formula  space group  case  functional  remark  result
VRuTaO$_{6}$  P4$_{2}$nm, tetragonal  -  r²SCAN  doubtful  enthalpy of formation -2.3 eV/atom
Hf$_{2}$CrN  R$\bar{3}$m, rhombohedral  -  HSE  -  net magnetization 1.1 μB per atom
Ba$_{2}$Sc$_{2}$P$_{2}$C  I4/mmm, tetragonal  -  GGA-PBEsol  -  volume per atom 23 Å³ per atom
L12 CrPd$_{3}$  Pm$\bar{3}$m, cubic  +2.25% shear strain between [110] and [001]  BLYP  not the ground state  near-Fermi-level density of states (DOS, window half-width ≈ 0.2 eV) 1.601 states/eV per atom; mean Fermi speed 2.377 10⁵ m/s; spin polarization P close to the Fermi level 51.25 %; largest local magnetic moment (spin contribution) 3.113 Bohr magnetons; total energy per atom referenced to zero strain 1.592 meV atom⁻¹; shear stress σ$_{s}$ 1.429 GPa
Hf$_{3}$MoSi$_{2}$  Cmmm, orthorhombic  -  GGA-PBEsol  -  lowest ω$_{opt}$(Γ) (< 0 if imaginary) 101.3 cm⁻¹
PdAuNiSn$_{2}$  P3m1, trigonal  +1% biaxial strain in the (10-10) plane  optB88-vdW  -  volume per atom 19 Å³ per atom
CrGa2S4  P-3m1  +1.5% biaxial strain in the (0001) plane  HSE  -  calculated band gap E$_{g}$ 0.0 eV
PtNiGeSi  Pmn2$_{1}$, orthorhombic  -  HSE  -  calculated band gap E$_{g}$ 0.0 eV
Sc$_{2}$InAl$_{3}$N$_{6}$  P$\bar{3}$m1, trigonal  -  GGA-PBEsol  -  bulk modulus K 227 GPa
PtAsS  Pmn21  -  LDA  -  near-Fermi-level density of states (DOS, window half-width ≈ 0.2 eV) 0.568 states/eV per atom
Ba$_{3}$SiO  Imma, orthorhombic  -  r²SCAN  without LO-TO splitting  highest phonon wavenumber at q = 0 (without LO–TO splitting) 310 cm⁻¹
Cu3Pd  R-3m  -  PET-OMat-S (machine-learned potential)  -  enthalpy of formation 0.0 eV/atom
ordered Ba$_{2.5}$Sr$_{0.5}$OS$_{2}$  C2/m, monoclinic  -  GGA-PBEsol  -  volume per atom 27 Å³ per atom
K$_{2}$PbSnAs$_{2}$  P3m1, trigonal  -  PET-OMat-S (machine-learned potential)  -  lowest ω$_{opt}$(Γ) (< 0 if imaginary) 28.55 cm⁻¹
Ca$_{3}$Mg$_{2}$Cu$_{2}$As$_{4}$  P$\bar{3}$m1, trigonal  on the lattice of Sr3Mg2Cu2As4  r²SCAN  -  mean nearest-neighbour (NN) spacing 2.736 angstrom; mean first-shell distance at the Ca site 3.235 angstrom
CsYIn$_{2}$Cl$_{6}$  R3, rhombohedral  -  r²SCAN  -  orientationally averaged electronic relative permittivity ε$_{r}$,∞ 3.119; polarization-averaged long-wavelength refractive index 1.766; birefringence (n$_{e}$ − n$_{o}$) -0.033
ordered Hg$_{0.6}$Zn$_{0.4}$S  Imm2, orthorhombic  -  GGA-PBEsol  -  enthalpy of formation -0.4 eV/atom
ordered Mg$_{0.5}$Hg$_{0.5}$Te$_{0.25}$Se$_{0.75}$  Cm, monoclinic  -  HSE  -  calculated band gap E$_{g}$ 1.1 eV
NiCuSb$_{2}$  P$\bar{3}$m1, trigonal  -  GGA-PBEsol  -  near-Fermi-level density of states (DOS, window half-width ≈ 0.2 eV) 0.373 states/eV per atom; mean Fermi speed 7.417 10⁵ m/s; polycrystalline shear modulus in the Voigt-Reuss-Hill approximation 44.17 GPa; Young's modulus (Voigt–Reuss–Hill average) 116.7 GPa; elastic stiffness coefficient c$_{11}$ 166.6 GPa; elastic stiffness coefficient c$_{12}$ 94.60 GPa
C11b Cr2Al  I4/mmm  -2% uniaxial strain along [100]  PBEsol+DMFT  -  calculated band gap E$_{g}$ 0.0 eV
MgCr$_{2}$O$_{5}$  Cmcm, orthorhombic  -  GGA-PBEsol  -  volume per atom 12 Å³ per atom
LiLu$_{2}$RuO$_{6}$  P2$_{1}$/c, monoclinic  -  r²SCAN  -  net magnetization 0.3 μB per atom
Ba$_{3}$Be$_{3}$As$_{2}$PH$_{3}$  R3, rhombohedral  -  LDA  -  direction-averaged hole mass m$_{h}$ (harmonic mean) 1.956 mₑ; enthalpy of mixing ΔH$_{mix}$ from the P3m1 end members BaBePH and BaBeAsH -0.193 meV atom⁻¹
NbZrN  P4/nmm, tetragonal  -  GGA-PBEsol  -  bulk modulus K 201 GPa